With r2SCAN meta-GGA, we obtain for the (001) surface of AsCrPd5 (space group P4/mmm, No. 123) (terminated by half a plane of As over 2 Pd) a Δz of surface As (positive away from the slab center) of -0.27 angstrom.